Sc-doped rocksalt GaN with 37.5% of the cation sites substituted, relaxed lattice parameters and positions (zero stress), one Ga30Sc18N48 SQS, no configurational averaging / r2SCAN+rVV10 / lattice parameter a 4.328 Å
rock salt-type GaN:Ca,Zr (16.7% Ca, 16.7% Zr, relative to all cations), relaxed lattice parameters and positions (zero stress), one Ga32Ca8Zr8N48 SQS, no configurational averaging / r2SCAN+rVV10 (remark: not checked against measurements) / lattice parameter a 4.505 Å
Pca2_1 HfO2:(Al,Si) with 6.25% Al and 3.12% Si on the cation sublattice and 1.56% charge-compensating V_O on the O sublattice, relaxed lattice parameters and positions (zero stress), one Hf29Al2SiO63 SQS, no configurational averaging / HSE (remark: not checked against measurements; the polar phase is strongly distorted) / lattice parameter a 5.256 Å / cell length b 4.985 Å / c-axis lattice parameter 5.038 Å
Heusler Ni2HfAl (space group Fm-3m, no. 225) / GGA-PBEsol / lattice parameter a 6.0226 Å [measured: a = 6.081 Å (Cu2MnAl type)]
lanthanum-doped Al0.67Sc0.33N, hexagonal BN-like polymorph with planarity enforced, 16.7% cation-site doping, Al24Sc16La8N48 SQS supercell, one configuration, coherent with wurtzite (0001) at +1% biaxial strain / r²SCAN (remark: not checked against measurements) / lattice parameter a 3.457 Å / c-axis lattice parameter 4.809 Å
Al,V-codoped polar orthorhombic ZrO2 (Pca2₁) with 9.38% Al and 9.38% V on the cation sites, relaxed lattice parameters and positions (zero stress), one Zr26Al3V3O64 SQS, no configurational averaging / GGA-PBEsol (remark: not checked against measurements; the polar phase is strongly distorted) / lattice parameter a 5.273 Å / cell length b 4.986 Å / c-axis lattice parameter 5.038 Å
polar orthorhombic (Pca21) Hf0.5Zr0.5O2 with Sn on 18.8% of the cation sites, stress-free, one quasi-random Hf13Zr13Sn6O64 cell / GGA-PBEsol (remark: not checked against measurements) / lattice parameter a 5.272 Å / cell length b 5.028 Å / c-axis lattice parameter 5.070 Å
wurtzite Al0.75Sc0.25N containing 4.17 at.% lutetium relative to total cations, relaxed lattice parameters and positions (zero stress), one Al34Sc12Lu2N48 SQS, no configurational averaging / HSE (remark: not checked against measurements) / lattice parameter a 3.248 Å / c-axis lattice parameter 5.016 Å
L12 Pt3In / RPBE / lattice parameter a 4.077 Å [measured: a = 3.992 Å (L1_2)]
wurtzite AlN with Zr on 12.5% of the cation sites and compensating vacancies on 4.17% of the cation sites, stress-free, one quasi-random Al40Zr6N48 cell / GGA-PBEsol (remark: not checked against measurements) / lattice parameter a 3.192 Å / c-axis lattice parameter 4.961 Å
Heusler LuCu2In / RPBE / lattice parameter a 6.6482 Å [measured: a = 6.509 Å (MnCu2Al type)]
wurtzite AlN containing 8.33 at.% lanthanum relative to total cations, (0001) film, -3% epitaxial strain, one Al44La4N48 SQS supercell / DFT-LDA (remark: not checked against measurements) / lattice parameter a 3.067 Å / c-axis lattice parameter 5.141 Å